Calculated properties

Compound; Symmetry; Functional; Result
monoclinic MnCrVS4; #8; DFT (r2SCAN); "per-atom electron population of the occupied S(3p) states 4.7; occupied S 3p band center relative to the Fermi level -3.89 eV"
tetragonal LaMnAs2; #139; DFT (r2SCAN); atomic volume 22.3 A^3/atom